formula & space group & method & result \\
\hline
KF3 & I4_1/amd, tetragonal & r²SCAN & atomic volume 16 Å³ per atom \\
BiTl2K & Fm-3m, cubic & PBE & density 7.98 g/cc; E_hull (compound itself excluded from the hull) -29 meV/atom; crystal binding energy relative to isolated atoms 2.06 eV atom⁻¹; D(EF) 0.13 per eV per atom \\
CuBaSi2O6 & I4/mmm, tetragonal & r²SCAN & largest local moment 0.67 Bohr magnetons; Js 0.00 T; energy of the lowest non-ferromagnetic order relative to the ferromagnetic state -7 meV per magnetic atom \\
Li3Si & P6_3/mmc, hexagonal & r²SCAN & net spin moment 0.0 μB per atom \\